Compound & Case & Method & Remark & d(Zr–H) at the TS (bond formed) [angstrom] & Transition-state interatomic distance of the C–H bond broken in the reaction [angstrom] & Transition-state interatomic distance of the Zr–N bond broken in the reaction [angstrom] & Minimum possible magnitude of the imaginary frequency at the saddle point [cm-1] \\
\hline
hydroxylated monoclinic-phase ZrO2 (-111), bridging OH site density 4.5 per nm² & reaction O-Zr(C5H5)(NMe2)2* → O-ZrH(C5H5)(NMe2)* + MeN=CH2 (β-hydride elimination; following O-H* + ZrCp(NMe2)3 → O-Zr(C5H5)(NMe2)2* + HNMe2; the grafted Zr is bonded to two O of the surface), 1.33 nm² cell & r2SCAN+rVV10 & the saddle may be that of another motion & 1.84 & 2.27 & 4.09 & 57 \\